Computed values

6H-ZnSe (space group P63mc), (10-10) surface, ending in ZnSe over ZnSe by r2SCAN => tensile surface stress averaged over directions -0.1 N/m
Pt₂SrS₄(001) surface (space group P2₁/m, monoclinic), terminated by a half layer of Sr₂S₂ over S by r2SCAN => tensile surface stress averaged over directions 0.0 N/m
Sc₄AsTe₃(201) surface (space group Cmmm, orthorhombic), terminated by Sc over Sc₂AsTe₃ by r2SCAN => tensile surface stress averaged over directions 2.0 N/m
germanium triphosphide (GeP₃) (space group R3̄m, rhombohedral), (101̄4)-oriented surface, terminated by 2 P over P by r2SCAN => tensile surface stress averaged over directions 0.1 N/m
chromium thiophosphate (CrPS₄) (space group C2/m, monoclinic), (111)-oriented surface, terminated by S over S and Cr by r2SCAN+rVV10 => tensile surface stress averaged over directions 0.2 N/m
Mo₃KCsO₁₀(011) surface (space group P1̄, triclinic), terminated by O over O and CsO by r2SCAN => tensile surface stress averaged over directions 0.2 N/m
Pd₇Mn(110) surface (space group Cmmm, orthorhombic), terminated by a half layer of Pd over Pd, Pd, Pd and Mn by r2SCAN => tensile surface stress averaged over directions 1.5 N/m
Mg5Zn2 (space group C2/c), (001) surface, ending in Mg over Zn by r2SCAN => tensile surface stress averaged over directions 0.1 N/m
SrAu2O4 (space group I41/a), (101) surface, ending in half a plane of Au over Sr by r2SCAN => tensile surface stress averaged over directions 0.1 N/m
C5H16Cl2MgO9P2 (space group P-1), (001) surface, ending in H over half a plane of H and H by r2SCAN+rVV10 => tensile surface stress averaged over directions 0.0 N/m
Ti4N (space group Cmmm), (100) surface, ending in Ti over Ti2N by r2SCAN => tensile surface stress averaged over directions 0.9 N/m
Rh₂NdSi₂(101) surface (space group I4/mmm, tetragonal), terminated by Si over Rh by r2SCAN => tensile surface stress averaged over directions 1.4 N/m
NiYSb(100) surface (space group F4̄3m, cubic), terminated by a half layer of Ni over YSb by r2SCAN => tensile surface stress averaged over directions 0.1 N/m
Yb₂(C₂O₄)(HPO₃)₂·4H₂O(010) surface (space group P1̄, triclinic), terminated by H over O, O, H, H and P by r2SCAN => tensile surface stress averaged over directions 0.9 N/m
orthorhombic Ni₃Sb(001) surface, terminated by NiSb over 2 Ni by r2SCAN => tensile surface stress averaged over directions 3.7 N/m
Ba₂Sb₃(101̄) surface (space group P2₁/c, monoclinic), terminated by Sb over 4 Sb by r2SCAN+rVV10 => tensile surface stress averaged over directions 0.3 N/m
rubidium hexabromoantimonate(IV) (Rb₂SbBr₆) (space group Fm3̄m, cubic), (331)-oriented surface, terminated by 2 Br (out of RbBr₃) over RbBr (out of RbBr₃) and Sb by r2SCAN+rVV10 => tensile surface stress averaged over directions 0.0 N/m
Ir₃Mg₁₃(011̄2) surface (space group R3̄c, rhombohedral), terminated by a half layer of Mg over 2 Mg by r2SCAN => tensile surface stress averaged over directions 1.2 N/m
InCo₂Y₄Ge₄(010) surface (space group C2/m, monoclinic), terminated by InCo2Y4Ge4 over InCo2Y4Ge4 by r2SCAN => tensile surface stress averaged over directions 1.4 N/m
CuSeO₄·5H₂O(011̄) surface (space group P1̄, triclinic), terminated by O (out of O₂H) over H, OH, OH (out of O₂H) and OH by r2SCAN+rVV10 => tensile surface stress averaged over directions 0.3 N/m
AgZn2InS4 (space group I-42m), (101) surface, ending in half a plane of Ag over S by r2SCAN => tensile surface stress averaged over directions -0.1 N/m
Y6Ge2Te3S (space group C2/m), (11-2) surface, ending in 3 Y over Ge2Te3S by r2SCAN+rVV10 => tensile surface stress averaged over directions 1.2 N/m
V₂FeS₄(100) surface (space group C2/m, monoclinic), terminated by a half layer of Fe over S by r2SCAN => tensile surface stress averaged over directions -1.4 N/m
Ba2Au3 (space group Cmcm), (010) surface, ending in Ba over Au by r2SCAN => tensile surface stress averaged over directions 0.6 N/m